First-principles data

Compound, Case, Method, Remark, Lower bound on the imaginary frequency of the transition state [cm⁻¹]
a-SiO2 with a surface Si-CH3 concentration of 4.1 × 10¹⁴ cm⁻², "etch step (*O)3Si(CH3) + HF(g) + H2O(g) → (*O)2SiF(CH3) + *OH + H2O(g) (HF breaking the Si-O back bond, with H2O as the proton's relay), initial d(Si-O) = 1.62, 1.64, 1.67 Å and d(Si-C) = 1.85 Å at the reacting Si, 1.62 Å bond broken, cell area 1.45 nm²", r2SCAN+rVV10, one patch of a glass that a learned potential made; one site of one small amorphous model, 392